Simulation summary

With r2SCAN on HSE06 geometries, we obtain for the N-Ti pair (N(i)–Ti(Hf)) in baddeleyite-type hafnium oxide (charge 0, spin 1/2, about C1 symmetry, nucleus: Hf with 6 O at 2.03 to 2.25 Å and 1 N at 2.24 Å, 2.24 Å from the atom with the most spin) (remark: this charge is never the stable one) a net spin within the atom's Voronoi cell of 0.005 electrons.